{"formula": "a-Ta0.6B0.4O2.1/4H-SiC heterojunction", "xc": "r²SCAN with hybrid band edges", "remark": "a learned potential made the glass; this method failed a lab check: barrier for electrons", "electron barrier height [eV]": 0.672}
{"formula": "Au(111) on a MgO(110) substrate", "xc": "r²SCAN+rVV10 with HSE06 band edges", "electron barrier height [eV]": 3.92}
{"formula": "Zr5Si3/Ge(001)", "xc": "r²SCAN with HSE06 band edges", "electron barrier height [eV]": 0.54, "hole barrier height [eV]": 0.11}
{"formula": "Zn(0001) on an Y2O3(110) substrate", "xc": "r²SCAN+rVV10 with HSE06 band edges", "electron barrier height [eV]": 2.13}
{"formula": "Mo(100) contact to SnO monolayer", "xc": "r²SCAN+rVV10 with HSE06 band edges", "remark": "the sheet didn't stay whole; this method failed a lab check: a barrier's change between two contacts, against spectra", "electron barrier height [eV]": 2.076, "hole barrier height [eV]": 1.913}
{"formula": "Au(111) on a LaScO3(001) substrate", "xc": "r²SCAN+rVV10 with HSE06 band edges", "electron barrier height [eV]": 3.32}
{"formula": "amorphous B0.7Y0.3O1.5 on 4H-SiC", "xc": "r²SCAN with hybrid band edges", "remark": "a learned potential made the glass; this method failed a lab check: barrier for electrons", "electron barrier height [eV]": 1.937}
{"formula": "TaC/AlN(000-1)", "xc": "r²SCAN with HSE06 band edges", "remark": "this method failed its lab check", "electron barrier height [eV]": 2.89, "hole barrier height [eV]": 2.72}